Compound  Case  Method  Remark  Cobalt 2p3/2 core-electron binding energy shift (ΔCEBE) from the same level in the substrate [eV]
clean Co(0001)  surface Co atom (bonded to H and 9 Co; level with the adsorbate-free surface's top heavy atom; one of 2 alike) beside reacted PH3 (split into PH2 (on Co) and H (on Co)), areal coverage of 1.19 per square nanometer  PBEsol ΔSCF on r2SCAN+rVV10 geometries  its lab check passed, but had no case like this; other products may be lower; about the mean of a spin-split line  -0.16
(111)-oriented CoSi2 with a bare surface ending in the atomic planes Si, Co, Si  surface Co atom (bonded to 7 Si, and to Si of the adsorbate; 0.4 Å below the adsorbate-free surface's top heavy atom) beside reacted Si2Cl6 (split into Cl5Si2 (on Co) and Cl (on Co and Si)), areal coverage of 0.91 per square nanometer  RPBE ΔSCF on r2SCAN+rVV10 geometries  its lab check passed, but had no case like this; other products may be lower  0.12